First-principles data

Formula  Space group  experiment  Method  E_form [eV per atom]
Cs1 Hf1 Mo1 N4 Rb1  #198  -  DFT-r2SCAN  -0.94
CsTi3Bi5  P6/mmm  -  r2SCAN+rVV10  -0.39
lutetium protactinium oxide LuPaO4  #166  -  DFT-r2SCAN  -3.96
ordered Mg0.5Zn0.5O  #65  -  DFT-r2SCAN  -2.22
Mg4VO5  R-3m  -  r2SCAN+U  -2.86
MnFe  P4/mmm  -  DFT-r2SCAN  0.06
gallium ruthenium oxide GaRuO4  #65  -  DFT-r2SCAN  -1.45
rutile vanadium dioxide  -  formation enthalpy -713 kJ/mol (tetragonal)  SCAN  -2.66
TlS (thallium monosulfide)  #225  TlS (I4/mcm): formation enthalpy -52.72 kJ/mol (298 K)  DFT-r2SCAN  -0.28
NaV2Co2Sb3  P3m1  -  DFT-r2SCAN  -0.26
Mg7Sn2Bi2  R-3m  -  DFT-r2SCAN  -0.28
cesium indium bromide CsInBr4  #62  -  r2SCAN+rVV10  -1.38
alpha-TiNBr  Pmmn  -  r2SCAN+rVV10  -1.64
ZnSiF6 (zinc hexafluorosilicate)  #148  -  DFT-r2SCAN  -3.12
In4C6Te5  R3m  -  r2SCAN+rVV10  -0.23
indium gallium phosphide InGa2P3  #36  -  r2SCAN+rVV10  -0.45
O6 Sb1 Sc1 Sn1  #102  -  DFT-r2SCAN  -2.33
pyrochlore La2Ti2O7  Fd-3m  -  DFT-r2SCAN  -3.58
ordered Ga0.5Al0.5I2  #52  -  DFT-r2SCAN  -0.65
C3 Cl2 Nb2 Ti2  #164  -  vdW-DF3-opt2  -1.15
N1 Na1 O3 Sc3  #221  -  DFT-r2SCAN  -2.89
Ba-Ag compound BaAg8  #63  -  DFT-PBEsol  -0.05
yttrium cobalt oxide YCo3O6  #12  -  DFT-r2SCAN  -1.96
ordered Ta0.25Nb0.75C  #221  -  DFT-r2SCAN  -0.65